Q: What does PBE0 give for Mg on Al's site next to Sr on La's site in rhombohedral LaAlO3 [R-3c] (remark: the host may rearrange around Mg_Al–Sr_La(+2); a level of Mg_Al–Sr_La may be missing)?
A: The E_bind for Mg(Al)[2+] + Sr(La)[0] ⇌ (Mg(Al)–Sr(La))[2+] (> 0 is attractive) is 0.45 eV.